Calculated properties

r²SCAN predicts that Hf$_{2}$AgCu (No. 99) has an energy of formation of -0.1 eV per atom.
WC gives Ba2LaTaO6 (C2/m) (remark: doubtful: it includes the strain energy of another functional's geometry) an energy of formation of -3.1 eV per atom.
TM gives Hf$_{2}$SiB$_{6}$ (No. 191) an energy of formation of -0.5 eV per atom.
r²SCAN+D3(BJ) predicts that Tl$_{2}$H$_{2}$TeSe (No. 2) has an energy of formation of -0.1 eV per atom.
HSE06 gives Pd$_{3}$Al$_{2}$GaO$_{6}$ (No. 12) an energy of formation of -1.9 eV per atom.
optB88-vdW gives Ti$_{3}$Se (No. 63) (remark: doubtful: it includes the strain energy of another functional's geometry) an energy of formation of -0.6 eV per atom.
PET-OMat-S (machine-learned potential) gives Ni$_{4}$GaAs$_{3}$ (No. 187) an energy of formation of -0.3 eV per atom.
r²SCAN+D3(BJ)-ATM predicts that SrCa3Te3S (Amm2) has an energy of formation of -2.1 eV per atom.
r²SCAN gives Cu$_{2}$PdZn$_{3}$ (No. 123) an energy of formation of -0.3 eV per atom.
WC predicts that K$_{3}$BAsP (No. 9) has an energy of formation of -0.3 eV per atom.
OFR2 predicts that WMoNb2V2P6 (R3, No. 146) has an energy of formation of -0.8 eV per atom.
PBEsol predicts that In$_{4}$GaP$_{4}$As (No. 119) has an energy of formation of -0.2 eV per atom.
MACE-MPA-0 (machine-learned potential) gives Ba$_{2}$IrO$_{6}$ (No. 225) an energy of formation of -1.7 eV per atom.
AM05 predicts that Li$_{2}$ScGaTe$_{4}$ (No. 82) (remark: doubtful: it includes the strain energy of another functional's geometry) has an energy of formation of -0.8 eV per atom.
PET-OMat-S (machine-learned potential) gives Nb$_{2}$PtNi (No. 139) an energy of formation of -0.4 eV per atom.
HSE06 gives Ta$_{2}$Nb$_{3}$W (No. 166) an energy of formation of 0.0 eV per atom.